First-principles data

compound & symmetry & system & functional & result \\
\hline
In2AlAs3 & I-4m2 & -3% uniaxial strain along [110], other dimensions held & r²SCAN & mean nearest-neighbor separation 2.530 Å; shortest Al–neighbor distance in the first coordination shell 2.462 Å; largest Al–ligand distance in the first coordination shell 2.462 Å \\
galena (lead sulfide) & - & +1.2% shear strain between [001] and [110] & GGA-PBE & mean nearest-neighbor separation 3.004 Å; shortest Pb–neighbor distance in the first coordination shell 3.004 Å; largest Pb–ligand distance in the first coordination shell 3.004 Å \\
Ca1 Sn1 & Cmcm & +2% uniaxial strain along [001], other dimensions held & GGA-PBE & mean nearest-neighbor separation 3.127 Å; shortest Ca–neighbor distance in the first coordination shell 3.275 Å; largest Ca–ligand distance in the first coordination shell 3.818 Å \\
Al1 As1 Co2 Y2 & P4mm & on the lattice of La2Co2AlAs & GGA-PBE & mean nearest-neighbor separation 2.625 Å; mean radius of the first coordination shell around the yttrium site 3.085 Å \\
C4 Ge3 Pb1 Si6 & R3m & on the lattice of SnSi6C4Ge3 & GGA-PBE & mean nearest-neighbor separation 2.093 Å; average distance from the Pb site to its 10 nearest neighbors 3.208 Å \\
dinickel germanide (Ni₂Ge) & P6₃/mmc & +2% biaxial strain in the (0001) plane, other dimensions held & GGA-PBE & mean nearest-neighbor separation 2.430 Å; shortest Ni–neighbor distance in the first coordination shell 2.372 Å; largest Ni–ligand distance in the first coordination shell 2.692 Å \\
Bi1 Ga1 O3 & R3̄ & on the lattice of BiInO3 & GGA-PBEsol & mean nearest-neighbor separation 2.173 Å; average distance from the Ga site to its 6 nearest neighbors 2.126 Å \\
Mo1 Nb1 S4 & - & 2D sheet, on the lattice of MoVS4 & GGA-PBEsol & mean nearest-neighbor separation 2.396 Å; distance between the outermost atomic planes 3.185 Å; average distance from the Nb site to its 6 nearest neighbors 2.422 Å \\
TiSnS4 & - & sheet, +4.8% biaxial strain in its plane & GGA-PBE & mean nearest-neighbor separation 2.523 Å; distance between the outermost atomic planes 2.751 Å; shortest S–neighbor distance in the first coordination shell 2.488 Å; largest S–ligand distance in the first coordination shell 2.675 Å \\
La1 Na1 O6 Ru2 & P4/mmm & on the lattice of NaLaSn2O6 & GGA-PBEsol & mean nearest-neighbor separation 2.173 Å; average distance from the Ru site to its 6 nearest neighbors 2.035 Å \\
Cd1 F6 Li2 Zn1 & R3 & -1.5% biaxial strain in the (11-20) plane, other dimensions held & GGA-PBEsol & mean nearest-neighbor separation 1.955 Å; shortest Li–neighbor distance in the first coordination shell 1.904 Å; largest Li–ligand distance in the first coordination shell 2.145 Å \\
15R-silicon carbide & - & +2.25% shear strain between [0001] and [11-20] & GGA-PBEsol & mean nearest-neighbor separation 1.880 Å; shortest Si–neighbor distance in the first coordination shell 1.879 Å; largest Si–ligand distance in the first coordination shell 1.895 Å \\